Simulation summary

According to Boltzmann equation in PET-MAD, on a structure that the potential relaxed and DFT didn't, ZrBaTe3 [Pnma] (temperature: 300, grain: 20) has an orientationally averaged lattice thermal conductivity κ_lat with grain-boundary scattering (d = 20 nm, T = 300 K, ML potential, BTE) of 0.778 W/m-K.
At the Boltzmann equation in PET-MAD, on a structure that the potential relaxed and DFT didn't level, Ga2SiSe [I-42d] (temperature: 300, grain: 20) shows an orientationally averaged lattice thermal conductivity κ_lat with grain-boundary scattering (d = 20 nm, T = 300 K, ML potential, BTE) of 2.68 W/m-K.
According to Boltzmann equation in PET-MAD, on a structure that the potential relaxed and DFT didn't, Al2O3 [C2/m] (temperature: 300, grain: 20) has an orientationally averaged lattice thermal conductivity κ_lat with grain-boundary scattering (d = 20 nm, T = 300 K, ML potential, BTE) of 12.74 W/m-K.
At the Boltzmann equation in PET-MAD, on a structure that the potential relaxed and DFT didn't level, HfSi2O6 [C2/c] (temperature: 300, grain: 20) shows an orientationally averaged lattice thermal conductivity κ_lat with grain-boundary scattering (d = 20 nm, T = 300 K, ML potential, BTE) of 3.71 W/m-K.
At the Boltzmann equation in PET-MAD, on a structure that the potential relaxed and DFT didn't level, ScY3O6 [Ia-3] (temperature: 300, grain: 20) shows an orientationally averaged lattice thermal conductivity κ_lat with grain-boundary scattering (d = 20 nm, T = 300 K, ML potential, BTE) of 3.08 W/m-K.
At the Boltzmann equation in PET-MAD, on a structure that the potential relaxed and DFT didn't level, ZnS [F-43m] (temperature: 300, grain: 20) shows an orientationally averaged lattice thermal conductivity κ_lat with grain-boundary scattering (d = 20 nm, T = 300 K, ML potential, BTE) of 4.66 W/m-K.
According to Boltzmann equation in PET-MAD, on a structure that the potential relaxed and DFT didn't, zircon-type ScVO4 [I41/amd] (temperature: 300, grain: 20) has an orientationally averaged lattice thermal conductivity κ_lat with grain-boundary scattering (d = 20 nm, T = 300 K, ML potential, BTE) of 3.08 W/m-K.
At the Boltzmann equation in PET-MAD, on a structure that the potential relaxed and DFT didn't level, AgZnInTe3 [Cm] (temperature: 300, grain: 20) shows an orientationally averaged lattice thermal conductivity κ_lat with grain-boundary scattering (d = 20 nm, T = 300 K, ML potential, BTE) of 0.887 W/m-K.
At the Boltzmann equation in PET-MAD, on a structure that the potential relaxed and DFT didn't level, In4ZnP4S [R3m] (temperature: 300, grain: 20) shows an orientationally averaged lattice thermal conductivity κ_lat with grain-boundary scattering (d = 20 nm, T = 300 K, ML potential, BTE) of 2.39 W/m-K.
At the Boltzmann equation in PET-MAD, on a structure that the potential relaxed and DFT didn't level, ordered Hg0.5Zn0.5S [P3m1] (temperature: 300, grain: 20) shows an orientationally averaged lattice thermal conductivity κ_lat with grain-boundary scattering (d = 20 nm, T = 300 K, ML potential, BTE) of 1.06 W/m-K.